Calculated properties

Compound  Symmetry  Theory  Largest local spin magnetic moment μ_spin [μB]
CdFeMn4O8  F-43m  PBE+U  4.190